Compound, Symmetry, System, Functional, Result
Rb2CsPF6, No. 146, -, DFT (PBEsol), computed minimum direct band gap 4.691 eV
LaKFr2I6, No. 225, -, SG4, volume per atom 53.5 A^3/atom
Mg4CaSrP2As2, No. 8, -, DFT (PBEsol), average ε∞ 8.557; static refractive index n(0) averaged over directions 2.925
Be2Al2Si2P5N, P1, -1.2% uniaxial strain along [100], r2SCAN meta-GGA, lattice parameter a 6.092 Å; lattice parameter b 6.166 Å; lattice constant c 6.778 Å; density 2.590 g cm⁻³; nearest-neighbor distance averaged over all atoms 2.038 Å; shortest N–neighbor distance in the first coordination shell 1.859 Å